Calculated properties

Mo(110), with half a layer of O in threefold hollows (2×1), recoil ejection of Mo from the surface, kick along the outward normal to the Mo atom, which has 10 Mo-Mo and 2 Mo-O bonds to the surface and lies 1.12 Å below the highest atom, 1.12 nm² cell at 0 K, one trajectory after a recoil of 11.75 eV | r2SCAN molecular dynamics | restoring force on Mo at 104.78 fs 1.67 eV/Å | restoring force on Mo at 131.78 fs 1.18 eV/Å | restoring force on Mo at 164.77 fs 0.55 eV/Å | restoring force on Mo at 203.77 fs 0.16 eV/Å